Computed values

We ran DFT (r2SCAN) on BiSr<sub>2</sub>H<sub>2</sub> (space group I4/mmm) (constrained to the Sr<sub>2</sub>BiF<sub>2</sub> lattice) and found that its lowest optical phonon at the zone centre (negative if imaginary) is 74.48 cm⁻¹.
When Pt<sub>4</sub>Cu (space group I4/m) is calculated with PET-MAD-S 1.6 (machine-learned potential), the volume is 14.7 Å³/atom.
When Sn<sub>2</sub>ZnLa (space group P4/nmm) is calculated with DFT-PBEsol, the bulk modulus is 62 GPa.
We ran DFT-PBEsol on Zn<sub>3</sub>CdGeO<sub>6</sub> (space group R3m) and found that its volume is 11.8 Å³/atom.
We ran TM on Ti3Ir2PdAl3 (space group P-62m) and found that its density of states within about 0.2 eV of the Fermi level is 0.366 states/eV per atom.
When InAsO<sub>3</sub> (space group R3m) is calculated with PET-MAD-S 1.6 (machine-learned potential), the shear modulus (Hill average) is 24.83 GPa, the Young's modulus (Hill average) is 68.25 GPa, the elastic constant C11 is 173.1 GPa, the elastic constant C12 is 114.9 GPa, the elastic constant C13 is 53.00 GPa and the elastic constant C33 is 96.86 GPa.
When Cs2Rb4OTe2 (space group C2/m) is calculated with DFT-PBEsol, the bulk modulus is 15 GPa.
When Zn<sub>2</sub>MgPbSe<sub>2</sub>Te<sub>2</sub> (space group Cm) is calculated with PET-OMat-S (machine-learned potential), the lowest optical phonon at the zone centre (negative if imaginary) is 37.22 cm⁻¹.
We ran r2SCAN+D3(BJ) on TiZrSb<sub>2</sub>O (space group C2/m) and found that its formation energy is -1.32 eV/atom.
We ran DFT (r2SCAN) on wolframite-type gallium niobate and found that its mean distance from the Ga site to its 6 nearest neighbours is 1.993 Å.
When Hf<sub>4</sub>O (space group Pm-3m) is calculated with hybrid DFT (HSE06), the theoretical band gap is 0.00 eV.
We ran PET-OMAD-S+D3(BJ) (machine-learned potential) on Pb<sub>3</sub>SnIr<sub>2</sub> (space group Pn-3m) (sheared by +4.5% between the [001] and [110] axes) and found that its lowest optical phonon at the zone centre (negative if imaginary) is 43.54 cm⁻¹.
We ran DFT (r2SCAN) on nickel(II) orthosilicate (space group Fd-3m) ((111) plane strained biaxially by +3%, remaining dimensions unchanged) and found that its theoretical band gap is 2.25 eV.
When ordered Al<sub>0.6</sub>Ga<sub>0.4</sub>As (space group Imm2) is calculated with PET-MAD-S 1.6 (machine-learned potential), the volume is 22.9 Å³/atom.
When Cu<sub>2</sub>NiRh (space group Pmm2) is calculated with DFT-PBEsol, the volume is 11.8 Å³/atom.
When Ge<sub>7</sub>S<sub>5</sub>SeTe (space group R3m) is calculated with PBE0 (remark: doubtful: it relaxed to a cell whose proportions differ from the given one's by over 8%), the theoretical band gap is 1.01 eV.